First-principles data

* BaSr<sub>2</sub>O<sub>3</sub> [P-3m1, trigonal]: AM05 mean electron effective mass 0.53 m_e
* HgZn7Se4S4 [Pm]: PBEsol mean electron effective mass 0.11 m_e
* CaFCl [P6<sub>3</sub>/mmc, hexagonal], +0.75% [1-100] uniaxial strain: PBE+D3 mean electron effective mass 0.55 m_e
* Mg<sub>2</sub>HgZn<sub>3</sub>S<sub>6</sub> [P3m1, trigonal]: r2SCAN mean electron effective mass 0.23 m_e
* Pb<sub>6</sub>SeS<sub>5</sub> [C2/m, monoclinic], -0.75% biaxial strain parallel to (010): PBE (remark: doubtful) mean electron effective mass 0.15 m_e
* Ga3PAs2 [P3m1]: r2SCAN mean electron effective mass 0.07 m_e
* Al<sub>2</sub>PAs [R3m, rhombohedral]: RPBE mean electron effective mass 0.33 m_e
* 2H-WSe2 [P63/mmc], -2% biaxial strain in the (0001) plane: GLLB-SC mean electron effective mass 0.41 m_e
* ZrTi<sub>3</sub>O<sub>8</sub> [Cmmm, orthorhombic], -1.6% biaxial strain parallel to (010): PBE (remark: doubtful) mean electron effective mass 1.00 m_e
* BeZnS<sub>2</sub> [R3m, rhombohedral], +1% biaxial strain parallel to (0001): PBE+U mean electron effective mass 0.42 m_e
* LiGaF<sub>4</sub> [R-3m, rhombohedral]: r2SCAN mean electron effective mass 0.60 m_e
* Sb<sub>2</sub>SSeI<sub>2</sub>, two-dimensional crystal, isotropic in-plane strain of +1.5%: r2SCAN+D3(BJ) mean electron effective mass 0.46 m_e
* MgZnO<sub>2</sub> [Pm, monoclinic], -2.25% biaxial strain parallel to (001): PBE mean electron effective mass 0.28 m_e
* half-Heusler TiPtSn [F-43m]: r2SCAN mean electron effective mass 0.61 m_e
* Mg<sub>4</sub>HgO<sub>5</sub> [Immm, orthorhombic]: PBE mean electron effective mass 0.33 m_e
* Sr<sub>2</sub>TiN<sub>2</sub>F<sub>2</sub> [I4/mmm, tetragonal]: PBE (remark: doubtful: the gap is so narrow that the bands may be inverted) mean electron effective mass 0.16 m_e